Ne + Br system (two neutral atoms in free space), lowest electronic state found, relative to the separated-atom limit
functional: scalar-relativistic LDA
remark: not checked against measurements
E_int at R = 1 Å: 54.58 eV
E_int at R = 1.1 Å: 34.95 eV
E_int at R = 1.2 Å: 23.17 eV
E_int at R = 1.3 Å: 15.79 eV
E_int at R = 1.4 Å: 10.89 eV
E_int at R = 1.5 Å: 7.492 eV

an isolated pair of neutral F and Br atoms, lowest electronic state found, relative to the separate atoms
functional: scalar-relativistic Hartree-Fock
remark: not checked against measurements
E_int at R = 0.15 Å: 10468.0 eV
E_int at R = 0.2 Å: 6064.3 eV
E_int at R = 0.25 Å: 3896.0 eV
E_int at R = 0.3 Å: 2568.1 eV
E_int at R = 0.35 Å: 1745.4 eV
E_int at R = 0.4 Å: 1223.0 eV

Sb + Re system (two neutral atoms in free space), lowest electronic state found, relative to the separated-atom limit
functional: scalar-relativistic CCSD(T)
remark: not checked against measurements; lacks spin-orbit coupling, which matters here; less sure, as one determinant describes the pair poorly
E_int at R = 2.4 Å: -1.507 eV

Ge + Xe system (two neutral atoms in free space), lowest electronic state found, relative to the separated-atom limit
functional: scalar-relativistic CCSD(T)
remark: not checked against measurements
E_int at R = 1.3 Å: 63.06 eV
E_int at R = 1.4 Å: 43.95 eV
E_int at R = 1.5 Å: 30.69 eV
E_int at R = 1.6 Å: 21.42 eV
E_int at R = 1.8 Å: 10.38 eV
E_int at R = 2 Å: 4.956 eV